compound; space group; functional; formation energy from the elements [eV per atom]; expt.
cesium metaphosphate (CsPO₃); #62; r²SCAN; -2.44; CsPO3 (phase not stated): formation enthalpy -296.7 kcal/mol, or -2.573 eV/atom (298 K)
yttrium orthosilicate (Y₂SiO₅); #15; r²SCAN; -3.62; -